First-principles data

magnesium diffusion along the Σ=5 (001) twist boundary of face-centred cubic Al
functional: r2SCAN
remark: this method missed its lab check
energy of substitutional Mg relative to the lowest-energy Mg configuration there: 0.00 eV
energy of the Mg–vacancy complex on Al sites above the most stable Mg configuration there: 0.44 eV
excess energy of interstitial or interstitialcy Mg over the most favorable Mg state there: 1.10 eV

Mg diffusion along the Σ13 (320)[001] symmetric tilt grain boundary in fcc Cu
functional: r2SCAN
remark: this method missed its lab check
energy of substitutional Mg relative to the lowest-energy Mg configuration there: 0.00 eV
energy of the Mg–vacancy complex on Cu sites above the most stable Mg configuration there: 0.19 eV
excess energy of interstitial or interstitialcy Mg over the most favorable Mg state there: 0.18 eV